Formula; Case; Functional; Remark; net areal density of Cu atoms added per cycle at 200 °C [atoms/nm²]
Cu(P(CH3)3)(acac) + HCHO thermal ALD process for Cu on Cu(111); doses: 10 Pa for 2 s then 100 Pa for 10 s, with 5 s purges, acac: acetylacetonate; a mean-field microkinetic model on r2SCAN+rVV10//rev-vdW-DF2 (worse than guessing on published processes); "this model missed its lab check; the model has no sink for the precursor's carbon, so any that stays limits growth; unlimited, CVD-like growth from an endless supply of gas, with solid C favoured; not yet steady"; 310